DFT results

Formula & Case & Method & Intrinsic atomic orbital (IAO) charge of the Pt atom [e] & Mean IAO fragment charge per hydroxido ligand [e] & net IAO charge on the coordinated water molecule [e] & IAO charge on the most positive H [e] \\
\hline
aqueous [Pt(OH)3(H2O)]⁻ & square planar, singlet & ωB97M-V/SMD//B3LYP-D4 with no outer waters & 0.81 & -0.66 & 0.17 & 0.442 \\